{"compound": "a-SiO₂ with an OH site density of 4.1 sites/nm²", "system": "tricarbonyl(cycloheptatriene)molybdenum adsorbed on a full inhibitor layer of (dimethylamino)trimethylsilane (bound by SiMe3(NMe2) + H* → SiC3H9* + C2H7N; 2.8 per nm²), lateral cell area 1.45 nm², under 10 Pa of gas", "method": "transition-state theory on HSE06-D3(BJ)//r2SCAN+rVV10", "remark": "not checked against measurements; one patch of a glass that a learned potential made; the slab has a lower form; with estimated vibrations", "base-10 logarithm of the equilibrium fractional coverage of the intact adsorbate at 250 °C, without reactions": -8.5}
{"compound": "bare W(110) surface", "system": "HfCl4 adsorbed on a full inhibitor layer of bis(dimethylamino)dimethylsilane (bound by SiMe2(NMe2)2 → SiC4H12N* + C2H6N*; 1.3 per nm²), lateral cell area 1.48 nm², under 10 Pa of gas", "method": "transition-state theory on optB88-vdW//r2SCAN+rVV10", "remark": "not checked against measurements; it binds more strongly between the inhibitors; rates may be too high at low temperature; with estimated vibrations", "base-10 logarithm of the equilibrium fractional coverage of the intact adsorbate at 250 °C, without reactions": -8.4}
{"compound": "a-Al₂O₃ with an OH site density of 7.2 sites/nm²", "system": "MoCl5 adsorbed on a full inhibitor layer of (dimethylamino)trimethylsilane (bound by SiMe3(NMe2) + H* → SiC3H9* + C2H7N; 2.7 per nm²), less one molecule per cell,, lateral cell area 1.11 nm², under 10 Pa of gas", "method": "transition-state theory on rev-vdW-DF2//r2SCAN+rVV10", "remark": "not checked against measurements; one patch of a glass that a learned potential made; the slab has a lower form; with estimated vibrations", "base-10 logarithm of the equilibrium fractional coverage of the intact adsorbate at 400 °C, without reactions": -3.8}
{"compound": "bare TiN(100)", "system": "tetrakis(dimethylamido)hafnium adsorbed on a full inhibitor layer of butanal (bound by butanal → C4H7O* + ½ H2; 5.6 per nm²), 1.78 nm² cell, gas at 10 Pa", "method": "transition-state theory on rev-vdW-DF2//r2SCAN+rVV10", "remark": "not checked against measurements; with estimated vibrations", "base-10 logarithm of the equilibrium fractional coverage of the intact adsorbate at 250 °C, without reactions": -10.4}
{"compound": "a-Si₃N₄ slab terminated by NH₂ (4.3 nm⁻²) and NH (4.3 nm⁻²)", "system": "Mo(CO)6 adsorbed, lateral cell area 1.16 nm², under 10 Pa of gas", "method": "transition-state theory on optB88-vdW//r2SCAN+rVV10", "remark": "not checked against measurements; one patch of a glass that a learned potential made; the slab has a lower form", "base-10 logarithm of the equilibrium fractional coverage of the intact adsorbate at 250 °C, without reactions": -7.7}
{"compound": "bare Ru(0001) surface", "system": "(cyclopentadienyl)tris(dimethylamido)hafnium adsorbed on a full inhibitor layer of methanethiol (bound by MeSH → CH3S* + ½ H2; 6.3 per nm²), lateral cell area 1.57 nm², under 10 Pa of gas", "method": "transition-state theory on optB88-vdW//r2SCAN+rVV10", "remark": "not checked against measurements; with estimated vibrations", "base-10 logarithm of the equilibrium fractional coverage of the intact adsorbate at 250 °C, without reactions": -8.1}
{"compound": "clean amorphous HfO₂", "system": "MoCl5 adsorbed on a full inhibitor layer of (dimethylamino)trimethylsilane (bound by SiMe3(NMe2) → SiC3H9* + C2H6N*; 0.8 per nm²), lateral cell area 1.19 nm², under 10 Pa of gas", "method": "transition-state theory on r2SCAN+rVV10", "remark": "not checked against measurements; one patch of a glass that a learned potential made; with estimated vibrations", "base-10 logarithm of the equilibrium fractional coverage of the intact adsorbate at 400 °C, without reactions": 0.0}